Calculated properties

- step-and-terrace 4H-SiC(000-1) surface, H-covered, with a step height of one bilayer, reaction SiH2Cl2(g) + H* → SiH2Cl* + HCl(g) (exchange with a surface group; the two bonds swap partners) at a surface Si atom at a step's edge, periodic surface cell, 2.62 nm²: transition-state theory on ωB97M-V//r²SCAN+rVV10 (remark: not checked against measurements; a higher saddle may lie on the way) log10 of the rate of crossing the barrier in s⁻¹ (from the gas at 1 Torr, per free site, 1100 °C) -6.3, log10 of the rate of crossing the barrier in s⁻¹ (from the gas at 1 Torr, per free site, 1350 °C) -4.8, log10 of the rate of crossing the barrier in s⁻¹ (from the gas at 1 Torr, per free site, 1600 °C) -3.7, log10 of the rate constant of crossing the barrier in s⁻¹ (from the adsorbed state, 1100 °C) 2.4, log10 of the rate constant of crossing the barrier in s⁻¹ (from the adsorbed state, 1350 °C) 4.0